{"formula": "hafnium orthosilicate", "sg": "I4_1/amd", "case": "P_Si-v_O complex, in its lowest form at each charge", "xc": "DFT-HSE06", "remark": "a charge isn't stable at this strain; not checked against measurements", "ε(-1/-3) − E_VBM at +2% biaxial (001) strain [eV]": 5.669}
{"formula": "α-quartz SiO2", "sg": "P3221", "case": "C on Si's site next to interstitial O, in its lowest form at each charge", "xc": "DFT-HSE06", "remark": "the supercell may bias an open shell's anisotropy; it may have changed its form; not checked against measurements", "ε(+1/0) − E_VBM at +2% biaxial (001) strain [eV]": 1.791}